Calculated properties

PBEsol run on LaMn2B2 [Fmmm] finished: magnetic moment per atom = 0.6 μ_B/atom
r2SCAN run on GdCd3 [P6_3/mmc], (0001) face, 7.4 Å film finished: magnetic moment per atom = 1.8 μ_B/atom
r2SCAN run on NiTa2O6 [P4_2/mnm], (100) face, 7.1 Å film finished: magnetic moment per atom = 0.2 μ_B/atom
HSE06 run on CrCo3 [I4/mmm], (100) face, 3.5 Å film finished: magnetic moment per atom = 2.5 μ_B/atom
PBEsol run on Fe2PdPtTe8 [C2/m] finished: magnetic moment per atom = 0.1 μ_B/atom
r2SCANh run on Ba2UMnS5O [I4mm] finished: magnetic moment per atom = 0.5 μ_B/atom
HSE06+D3 run on CuF3 [C2/m] finished: magnetic moment per atom = 0.5 μ_B/atom
r2SCAN run on HfNbMnCo [F-43m], (110) face, 4.3 Å film finished: magnetic moment per atom = 0.7 μ_B/atom
mBEEF run on MnAlGe [Pnma], (100) face, 12.4 Å film finished: magnetic moment per atom = 0.9 μ_B/atom
HSE12s run on Co3Zn [P-6m2] (remark: doubtful: the cells may be in different spin or electronic states, so their differences needn't come from the stated change) finished: magnetic moment per atom = 1.4 μ_B/atom
HISS run on NpS [Fm-3m] finished: magnetic moment per atom = 1.6 μ_B/atom
r2SCAN+rVV10 run on MnIr2Ni6 [P-1], (001) face, 21.6 Å film (remark: not the ground state) finished: magnetic moment per atom = 1.0 μ_B/atom